Simulation summary

| Crystal | Space group | System | Method | Result |
|---|---|---|---|---|
| Y2Pd2Sn | C2/c | - | DFT-r2SCAN | unscreened Drude plasma energy 2.23 eV; minimum unscreened plasma energy over polarizations 1.86 eV; energy of the lowest-lying plasmon 12.48 eV; localized surface plasmon resonance quality factor −ε_1/ε_2 at 633 nm 0.29; opaque-surface solar absorptance α_sol 44 %; visible transmittance T_vis at a film thickness of 10 nm 34 % |
| Er2Mg2Ru | I4/mmm, #139 | 99Ru Mössbauer resonance | DFT-r2SCAN | δ_IS (Ru, rel. to Ru metal) -0.05 mm/s; Ru quadrupole interaction eQV_zz 0.45 mm/s; EFG V_zz (Ru) 5.83 ×10²¹ V/m²; EFG asymmetry (Ru) 0.00 |
| holmium hexaboride | Pm-3m, #221 | - | DFT-r2SCAN | average atomic basin volume of holmium from Bader analysis 15.7 Å³; average atomic basin volume of boron from Bader analysis 8.7 Å³ |
| zinc nitride fluoride | Pna21, #33 | - | r2SCAN shifted to the HSE06 gap | refractive index along the a axis at 589 nm 1.84; refractive index at 589 nm for light polarized along b 1.84; refractive index along the c axis at 589 nm 1.87 |